Simulation summary

ordered Mg0.5Hg0.5S (space group Pmc21) / PBEsol+D3(BJ) / electron band mass 0.15 m_e
CdORb2Se2Zn (space group Cm) / r²SCAN+D4 (remark: doubtful: it includes the strain energy of another functional's geometry) / enthalpy of formation -1.22 eV/atom
Al4As3In2Sb3 (space group P3m1) / MACE-MPA-0 (machine-learned potential) / isotropic shear modulus μ (Hill approximation) 21.44 GPa / VRH-averaged elastic modulus E 56.28 GPa / c11 75.56 GPa / c12 37.11 GPa / c13 31.73 GPa / c33 99.38 GPa
Li2Sc2STe3 (space group C2) / DD-r²SCANH / calculated minimum direct band gap 3.324 eV